formula & system & method & remark & excess energy over the most stable geometry identified for the same slab [meV per cation] \\
\hline
a free-standing (101) film of 8 cation layers cut from polar orthorhombic (Pca21) Hf0.5Zr0.5O2 & polar axis c, Hf and Zr in alternate planes, bare & r2SCAN+rVV10 & not checked against measurements; includes the effect of the field from its faces' net charge; it may have no barrier to the lower form; only metastable & 60 \\
freestanding (101)-oriented tetragonal HfO$_{2}$ (P42/nmc) thin film with a thickness of 5 cation layers & indexed in a 3.6 × 3.6 × 5.2 Å basis, double-sided NH$_{3}$ adsorption, 3 per side per 45 Å² cell & r2SCAN+rVV10 & not checked against measurements; it may have no barrier to the lower form; only metastable & 17 \\